DFT results

crystal  symmetry  system  functional  result
RuPt  Pmma, orthorhombic  on the lattice of FePt  PBEsol+DMFT  maximum PM-phase persistent d-shell moment 0.251 μB; highest instantaneous on-site magnetic moment of the d electrons 1.604 μB; effective mass enhancement 1.181
ZnHfN2  I-42d, tetragonal  -  WC  m_e* 0.58 m₀
MgCd3Pd6Si2  R3m, rhombohedral  -  PBEsol  polycrystalline transverse sound velocity 2.496 km s⁻¹; Debye temperature derived from elastic moduli 330.5 K
CaGeAs2  I-42d  -  PET-OMat-S+D3(BJ) (machine-learned potential)  lowest zone-center optical phonon frequency (negative if imaginary) 57.17 cm-1
V2ZrN  Cmmm, orthorhombic  -  rMS-RPBEl  atomic volume 13.5 A^3/atom
Hf2W  I4/mmm  -  MACE-MPA-0 (machine-learned potential)  E_f 0.10 eV per atom
SiGe  R-3m, rhombohedral  -0.75% biaxial strain in the (0001) plane  r²SCAN  cell parameter a 3.894 Å; unit-cell edge length c 19.28 Å; density ρ 3.964 g/cm3; average distance from each atom to its closest neighbor 2.386 Å; shortest bond length from Ge to its first coordination sphere 2.399 Å; distance from germanium to the furthest atom in its first coordination sphere 2.411 Å
InGa2Al3As6  P3m1, trigonal  -  PBEsol+SOC  E_f -0.33 eV per atom